{"compound": "Mg3Cd", "space_group": "Pm-3m", "method": "hybrid DFT (HSE06)", "remark": "doubtful", "avg. Fermi velocity vF [10⁵ m/s]": 10.46}
{"compound": "InAl2BN4", "space_group": "P-42m, #111", "system": "at 7.5 GPa", "method": "SCAN", "calculated band-gap energy [eV]": 2.67}
{"compound": "Pt2Pd2Zn", "space_group": "Immm, #71", "method": "r2SCAN-L", "electronic density of states near the Fermi level (within about 0.2 eV) [states/eV per atom]": 1.006}
{"compound": "Y2ZrP3", "space_group": "Fmmm, #69", "method": "DFT (r2SCAN)", "atomic volume [Å3/atom]": 21.2}
{"compound": "BaCaZnCd", "space_group": "F-43m, #216", "method": "PET-OMat-S (machine-learned potential)", "E_f [eV/atom]": -0.24}
{"compound": "Pd2Al3Sn", "space_group": "Pn-3m, #224", "method": "DFT (LDA)", "remark": "doubtful: it includes the strain energy of another functional's geometry", "mixing energy relative to PdAl2 and PdSn2 in the Fm-3m structure [meV per atom]": 21.07}
{"compound": "La2S2Te", "space_group": "Immm", "method": "hybrid DFT (HSE06)", "calculated Eg^dir [eV]": 3.036}
{"compound": "ZGP", "space_group": "C222, #21", "method": "hybrid DFT (HSE06)", "calculated band-gap energy [eV]": 0.92, "observed": "ZnGeP2 (chalcopyrite, I-42d): band gap 2.2 eV (0 K, direct)"}
{"compound": "Rh7Al", "space_group": "Fm-3m, #225", "method": "optB86b-vdW", "atomic volume [Å3/atom]": 13.7}
{"compound": "WTi2Pt", "space_group": "P4/mmm", "method": "DFT (r2SCAN)", "electronic density of states near the Fermi level (within about 0.2 eV) [states/eV per atom]": 0.570, "avg. Fermi velocity vF [10⁵ m/s]": 4.208}
{"compound": "Mg2Cd4S3Se3", "space_group": "P3m1, #156", "system": "-1% biaxial strain in the (0001) plane", "method": "DFT-PBEsol", "softest optical mode frequency at q = 0 (negative if unstable) [cm^-1]": 22.71}
{"compound": "Sc2S2Se", "space_group": "Immm, #71", "method": "DFT-PBEsol", "transverse wave speed cT in a polycrystalline solid [km s⁻¹]": 3.213, "Debye temperature from elastic constants [K]": 378.9}